r2SCAN+rVV10//PBE0-D3(BJ) predicts that the gas-phase reaction Al(N(CH3)2)2(EtCp) → Al(cyclo[C(CHCH3)CHCHCHCH])(N(CH3)2) + HN(CH3)2 (remark: not checked against measurements) has a molar reaction enthalpy at 298 K of 231.8 kJ/mol.

PBE0-D3(BJ) gives the gas-phase reaction SnF4 + H2S → SnF3(SH) + HF (remark: not checked against measurements) an enthalpy change of the reaction at 298 K of -34.5 kJ/mol and a molar reaction entropy Δ_rS_m at 298 K and 1 bar of 17 J/(mol K).

ωB97M(2)//PBE0-D3(BJ) gives the gas-phase reaction WOI3 → WI3 + O (remark: not checked against measurements) a molar reaction enthalpy at 298 K of 705.5 kJ/mol.

PW6B95-D3(BJ)//ωB97X-D3(BJ) predicts that the gas-phase ligand exchange TaBr5 + AlI3 → TaBr4I + AlBrI2 (remark: not checked against measurements) has a ΔH of reaction at 298 K of 0.7 kJ/mol.

CCSD(T)//PBE0-D3(BJ) gives the gas-phase reaction Mg(vinyl)2 → MgH(vinyl) + C2H2 (remark: not checked against measurements) an enthalpy change of the reaction at 298 K of 157.4 kJ/mol.

ωB97M-V//PBE0-D3(BJ) predicts that the gas-phase reaction Ta(NtBu)(NEtMe)3 + H2 → Ta(NtBu)H(NEtMe)2 + HNEtMe (remark: not checked against measurements) has an enthalpy change of the reaction at 298 K of 78.1 kJ/mol, a Gibbs free energy change of the reaction at 298 K and 1 bar of 55 kJ/mol, a Gibbs free energy change of the reaction at 500 K and 1 bar of 38 kJ/mol and a Gibbs free energy change of the reaction at 700 K and 1 bar of 23 kJ/mol.

ωB97M-V//ωB97X-D3(BJ) gives the gas-phase reaction Si(CH3)3(N(CH3)2) + SiF(OSiH3)3 → SiF(CH3)3 + Si(OSiH3)3(N(CH3)2) (second reactant: a molecular model of a fluoride; surface modeled: silica) (remark: not checked against measurements) a ΔH of reaction at 298 K of -19.0 kJ/mol, a ΔrG(100 °C, 1 bar) of -18.8 kJ/mol, a ΔrG(200 °C, 1 bar) of -18.7 kJ/mol, a ΔrG(300 °C, 1 bar) of -18.6 kJ/mol and a ΔrG(400 °C, 1 bar) of -18.5 kJ/mol.

PBE0-D3(BJ) gives the gas-phase reaction SiH3(NiPr2) → SiH3(NHiPr) + propene (remark: not checked against measurements) an enthalpy change of the reaction at 298 K of 71.2 kJ/mol and a molar reaction entropy Δ_rS_m at 298 K and 1 bar of 190 J/(mol K).

CCSD(T)//ωB97X-D3(BJ) gives Mo(CO)5 + HI → MoHI(CO)5 (gas phase, oxidative addition) (remark: the same calculation in ωB97M-V missed its lab check on transition metals' reaction enthalpies) a ΔH of reaction at 298 K of -115.2 kJ/mol.

CCSD(T)//PBE0-D3(BJ) gives the gas-phase reaction POF3 → PF2O + F (remark: not checked against measurements) a molar reaction enthalpy at 298 K of 594.2 kJ/mol.

PW6B95-D3(BJ)//ωB97X-D3(BJ) predicts that the gas-phase ligand exchange WOCl4 + AlH3 → WH(O)Cl3 + AlH2Cl (remark: not checked against measurements) has a ΔH of reaction at 298 K of -83.2 kJ/mol.

ωB97M(2)//PBE0-D3(BJ) predicts that the gas-phase reaction SiBr2Cl2 → SiBr2Cl + Cl (remark: not checked against measurements) has a molar reaction enthalpy at 298 K of 446.9 kJ/mol.